Calculations on rhombohedral Sn4ZnMgCd2O12 in #146 with PBE+D3(BJ) (remark: doubtful) yield a reciprocal of the direction-averaged inverse hole effective mass of 2.890 m_e. With PET-OMat-S (machine-learned potential), we obtain for the (11-20) surface of breithauptite (NiSb) in P63/mmc (3.9 Å film) a γ_surf of 0.75 J/m^2. With GFN1-xTB (tight binding), we obtain for cubic ordered PbTe0.25Se0.75 in #221 a PbTe–PbSe mixing energy (Fm-3m endmembers as reference) of 33.24 meV/atom. With PBEsol, we obtain for SrCaRu2O6 in Amm2 an a of 7.308 Å, a b lattice parameter of 3.177 Å and a unit-cell parameter c of 9.795 Å. With vdW-DF-C09, we obtain for monoclinic yttrium aluminum nitride YAl3N4 in #8 a computed energy gap of 2.43 eV. Calculations on a (10-10)-oriented surface of hexagonal La-Ni-Zn compound LaNiZn in #189 (6.2 Å thick film) with PBE (remark: doubtful: it includes the strain energy of another functional's geometry) yield a γ_surf of 1.40 J/m^2. Calculations on an As atom occupying a Ge lattice site (AsGe) in hexagonal copper germanide in #187 (1 out of 9) with PBEsol yield a substitution energy of 0.21 eV. Calculations on the (001) surface of InNbO4 in P2/c (5.2 Å film) with PBE0@PBE yield a computed smallest valence-to-conduction band gap at the same k-point of 5.232 eV. Calculations on WMoTe4 in C2/m with rev-vdW-DF2 yield an a of 28.82 Å, a b lattice parameter of 3.536 Å, a unit-cell parameter c of 6.124 Å, a mass per unit volume of 8.607 g/cm^3, a mean nearest-neighbor separation of 2.733 Å and a conventional unit cell angle β of 102.3 degrees. With r2SCAN+rVV10, we obtain for a (11-20)-oriented surface of rhombohedral gallium(III) sulfide in #148 (6.2 Å thick film) (remark: doubtful: the cells may differ in a second way, such as a distortion that only some of them made, so their differences needn't come from the stated change) a γ_surf of 0.18 J/m^2. Calculations on an ultrathin sheet of LaOBiSe2 with r2SCAN yield a VBM depth below vacuum of 5.49 eV. Calculations on half-Heusler PtScSb in #216 with PBEsol yield a Poisson's ratio ν_H in the Hill approximation of 0.297, a longitudinal sound velocity v_l (polycrystalline) of 4.617 km/s, a polycrystalline transverse sound velocity of 2.482 km/s and a Debye temperature from elastic wave velocities of 299.2 K.